At the r2SCAN+rVV10 level, an O atom (bonded to Mo, and to In of the surface) of intact adsorbed MoO2Cl2 on bare (111) slab of bixbyite-phase In2O3 (adsorption density 0.56 nm⁻²) (remark: at best metastable, as a reacted form is lower) shows a bonded O–Mo distance of 1.74 Å, an interatomic distance of the O-In bond (adsorbate to substrate) of 2.31 Å and a vertical position with respect to the top non-H surface atom prior to adsorption of 1.2 Å.